DFT results

HSE06@PBE run on GaAl2P2As (I-4m2) finished: calculated direct gap Eg,dir = 2.461 eV
GGA-PBEsol run on Al3As2Sb (#119) (remark: doubtful) finished: mean electronic dielectric constant ε∞ = 10.72, static refractive index n(0) averaged over directions = 3.274
DFT-LDA run on B2 LaIn finished: mean atomic volume = 29 Å³ per atom
r²SCAN run on HfTiN2 (#123), 1 + 1 superlattice finished: mean atomic volume = 11 Å³ per atom